Calculated properties

MnTa2 in I4/mmm, tetragonal, neutral tantalum-site vacancy, 27-atom cell; HSE12; electronic DOS in a window of about ±0.4 eV centered on the Fermi energy: 0.455 states/eV per atom
BiCu7O12 in Im-3, cubic; BEEF-vdW; electronic DOS in a window of about ±0.4 eV centered on the Fermi energy: 0.465 states/eV per atom
TiZr3N4 in Cmmm, orthorhombic, neutral zirconium-site vacancy (site 1 of 2), 32-atom cell; PBEsol; electronic DOS in a window of about ±0.4 eV centered on the Fermi energy: 0.325 states/eV per atom
Al3Ru8Ti5 in P2/m, monoclinic, neutral antisite ruthenium on the aluminum sublattice (site 1 of 2), 32-atom cell; r²SCAN+SOC; electronic DOS in a window of about ±0.4 eV centered on the Fermi energy: 0.424 states/eV per atom
W2NbTiN4 in Pmm2, orthorhombic; MS-PBEl; electronic DOS in a window of about ±0.4 eV centered on the Fermi energy: 0.310 states/eV per atom
W3NbS7Se in P3m1, trigonal, neutral sulfur interstitial, 36-atom cell; r²SCAN+D3(BJ) (remark: doubtful: the cells may differ in a second way, such as a distortion that only some of them made, so their differences needn't come from the stated change); electronic DOS in a window of about ±0.4 eV centered on the Fermi energy: 0.211 states/eV per atom
ZnCo2Y2 in P4/mbm, tetragonal, substitutional gallium impurity at the zinc site, 1 in 6; HSE06 (remark: doubtful: it relaxed to a cell whose proportions differ from the given one's by over 8%); electronic DOS in a window of about ±0.4 eV centered on the Fermi energy: 0.405 states/eV per atom; spin polarization around the Fermi energy: 7.41 %; net μ_spin per cell: 10.52 Bohr magnetons; maximum local spin moment: 1.744 Bohr magnetons
triclinic IrTe2 in P-1, triclinic; HSEsol; electronic DOS in a window of about ±0.4 eV centered on the Fermi energy: 0.312 states/eV per atom
Ta3Mo3Al2C4 in P-3m1, neutral Ta vacancy (3-fold site), 48-atom cell; HSE06 (remark: doubtful: the cells may differ in a second way, such as a distortion that only some of them made, so their differences needn't come from the stated change); electronic DOS in a window of about ±0.4 eV centered on the Fermi energy: 0.326 states/eV per atom
VLaO3 in R-3c, rhombohedral, neutral antisite lanthanum on the vanadium sublattice, 30-atom cell; r²SCAN (remark: not the ground state); electronic DOS in a window of about ±0.4 eV centered on the Fermi energy: 0.369 states/eV per atom; spin polarization around the Fermi energy: 99.99 %; net μ_spin per cell: 10 Bohr magnetons; maximum local spin moment: 1.615 Bohr magnetons
Hf3NbAl8 in Cm, Zn substituting for Al (site 2 of 4), 1 in 24; PBEsol; electronic DOS in a window of about ±0.4 eV centered on the Fermi energy: 0.386 states/eV per atom
Al4NAs3 in C2, monoclinic, neutral arsenic-site vacancy (site 2 of 2), 48-atom cell; PBEsol; electronic DOS in a window of about ±0.4 eV centered on the Fermi energy: 0.165 states/eV per atom
RhCo5Mo2 in Amm2, orthorhombic; PBEsol; electronic DOS in a window of about ±0.4 eV centered on the Fermi energy: 0.890 states/eV per atom; spin polarization around the Fermi energy: -1.16 %; maximum local spin moment: 0.483 Bohr magnetons; excess enthalpy over a mechanical mixture of P63/mmc MoCo3 and P63/mmc MoRh3: 25.23 meV/atom
Rh2LaSrN2 in P-4m2, tetragonal, substitutional oxygen impurity at the nitrogen site, 1 in 8; HSE06; electronic DOS in a window of about ±0.4 eV centered on the Fermi energy: 0.328 states/eV per atom
Pd8Cd7AuBi2 in C2; PBEsol; electronic DOS in a window of about ±0.4 eV centered on the Fermi energy: 0.383 states/eV per atom; excess enthalpy over a mechanical mixture of I4/mmm Pd4Au4Bi and I4/mmm Pd4Cd4Bi: -14.11 meV/atom
CuCd3Ca4O8 in I4/mmm, tetragonal; r²SCAN; electronic DOS in a window of about ±0.4 eV centered on the Fermi energy: 0.169 states/eV per atom